Calculated properties

A Zn atom (with a share of the trapped electrons; neighbours O at 1.87 and 2.07 Å; H at 2.20 Å; nearest metal Ga at 2.32 Å; 1.87 Å from the defect) at an O vacancy holding one H (charge -1; as H on metal; the missing O was bonded to 1 Ga and 2 Zn; nearest metals Zn at 1.9 Å, Ga at 2.0 Å, Zn at 2.1 Å, Ga at 2.6 Å and Zn at 2.9 Å) in InGaZnO₄ in the amorphous phase was studied in HSE06 on r2SCAN geometries (remark: such values missed their lab check; a learned potential made the glass; metals trap two of the electrons, and in HSE06 such forms are almost never as stable as charge +1; includes a lasting rearrangement of the glass; the sign means little, as η is near 1), where its ⁶⁷Zn quadrupole coupling constant (C_Q) equals -45.5 MHz and its asymmetry η_Q of the quadrupole coupling tensor equals 0.94.